Within MACE-MPA-0 (machine-learned potential), Li2CdSiSe2STe (#8) is found to have a ΔE_mix vs. Cm Li2CdSiSe3Te and Cm Li2CdSiS3Te of -3.512 meV per atom.